First-principles data

Compound; Method; Remark; CBO (K0.5Na0.5NbO3 − AgTa0.75Sb0.25O3) [eV]
AgTa0.75Sb0.25O3/K0.5Na0.5NbO3 on K0.5Na0.5NbO3(001); a dielectric-dependent hybrid + SOC; this method failed a lab check: barrier for electrons; -0.769